DFT results

Within r2SCAN on r2SCAN+rVV10 geometries, the adsorbed product of the step O-H* + Ti(OiPr)4 → O-Ti(OiPr)3* + iPrOH on hydroxylated wurtzite ZnO(0001) (5.6 bridging OH/nm²) (surface coverage 0.92 nm⁻²) (remark: the slab has an unscreened polarization field; the product may have lower forms) is found to have a shift of the vacuum level by the adsorbate (relative to the adsorbate-free surface) of 1.53 eV.
Within r2SCAN+rVV10//rev-vdW-DF2, RuF5 adsorbed on Al-terminated RuAl(100) precovered with 14.9 H per nm² (in-plane cell area 1.07 nm²) (remark: the same calculation in rev-vdW-DF2 missed its lab check on clean surfaces; the layer rearranges into a higher form than its reference, and a lower one may exist) is found to have an adsorption energy (negative if bound) of -10.17 eV.